compound; symmetry; system; theory; remark; work function change relative to the clean surface [eV]
Al; Fm-3m; adsorbed atomic C on the (111) surface, unreconstructed, with the B step (close-packed, with a triangular microfacet), on the vicinal (332) surface with terraces 13.1 Å wide, one C per 8.5 Å of step, with C in the terrace's middle, bonded to 3 Al of the terrace and 1 Al beneath the surface; GGA-PBEsol; converged only to about 0.04 eV; -0.04